First-principles data

At the LDA level, AlAu2BaGa [I-4m2] (on the lattice of BaMgAu2Ga) shows a theoretical E_gap of 0.00 eV. At the r2SCAN level, Au2BiIn2Sb [P-4m2] (+3% biaxial strain in the (001) plane) shows a theoretical E_gap of 0.00 eV. According to PBEsol, Hg2Se4TeZn3 [R3m] (+1% biaxial strain in the (0001) plane) has a theoretical E_gap of 0.00 eV. According to HISS, Mo3Cr [Immm] has a theoretical E_gap of 0.00 eV. According to rev-vdW-DF2, Zn8S7Se [P3m1] has a theoretical E_gap of 1.53 eV. At the vdW-DF-C09 level, La3PSeS [C2] shows a theoretical E_gap of 0.00 eV. At the HSE06 level, AuSn2 [Pnnm] (+3% biaxial strain in the (010) plane) shows a theoretical E_gap of 0.00 eV. In the lab, unstrained AuSn2 (Pbca) shows a band gap of 0 eV (a metal, no gap). According to LDA (VWN), CaISeTl [R3m] has a theoretical E_gap of 2.04 eV. At the HSE06 level, BeGeHgTe4 [I-4] shows a theoretical E_gap of 0.86 eV. According to HISS, CaTiO3 [Imma] has a theoretical E_gap of 4.47 eV. In experiments on CaTiO3 (Pnma), the band gap is 3.4 eV (n-type). At the HSE06+D3(BJ) level, AuSeCl [P-1] (on the lattice of AuSCl) shows a theoretical E_gap of 1.05 eV. According to HSE06, AuCs5S2Se [P4/mmm] has a theoretical E_gap of 2.33 eV. According to LDA, BaSnO3 [R-3c] has a theoretical E_gap of 0.91 eV. Experimentally, BaSnO3 (perovskite, Pm-3m) has a band gap of 3.1 eV. According to HSE06, AsCa2Ge4P3 [Pm] (+4.5% shear strain between [010] and [001]) has a theoretical E_gap of 0.00 eV. According to r2SCANh, BaS3Sn [R-3c] has a theoretical E_gap of 0.86 eV. At the r2SCAN0 level, CdSe4SnZn [I-4] shows a theoretical E_gap of 2.78 eV. According to GW (G₀W₀@HSE06), silicon dioxide [P6_322] has a theoretical E_gap of 9.23 eV. Measurements on SiO2 (phase not stated) find a band gap of 9.0 eV (indirect). At the r2SCANh level, BaGaAlSe4 [P4/nbm] (+0.75% biaxial strain in the (001) plane) shows a theoretical E_gap of 2.97 eV. At the HSE06 level, TaSi [P213] shows a theoretical E_gap of 0.00 eV. At the sX-LDA level, AsBr3Cl3MgRb [P1] shows a theoretical E_gap of 3.75 eV. At the HSE06+D3(BJ) level, GaI6In [C2] shows a theoretical E_gap of 1.90 eV. At the HSE06 level, HgSTe3Zn3 [Cm] shows a theoretical E_gap of 1.09 eV. At the PBEsol level, Tl3InP2Sb2 [C2] shows a theoretical E_gap of 0.00 eV. According to HSE06, HfLiZnZr [P4mm] has a theoretical E_gap of 0.00 eV. At the SCAN level, Cu2Ga2Se3Te [C2] shows a theoretical E_gap of 0.42 eV. At the DSH+SOC level, Br3Pb [C2/m] (+3.38% shear strain between [100] and [010]) shows a theoretical E_gap of 3.21 eV. At the HSE06 level, HfMoNb2 [Cmmm] shows a theoretical E_gap of 0.00 eV. According to r2SCANh, AlLiO8Se2 [C2/m] has a theoretical E_gap of 4.85 eV. According to HSE06, AgGa2SrZn [I-4m2] has a theoretical E_gap of 0.00 eV. According to r2SCAN+SOC, In4Al2NAs5 [Pm] has a theoretical E_gap of 0.00 eV. According to r2SCAN, zinc-blende magnesium selenide [F-43m] (-1.5% biaxial strain in the (110) plane) has a theoretical E_gap of 3.32 eV. In experiments on unstrained MgSe (zinc blende, F-43m), the band gap is 4.05 eV (300 K). According to PBEsol, GeSiW [C2/m] has a theoretical E_gap of 0.00 eV.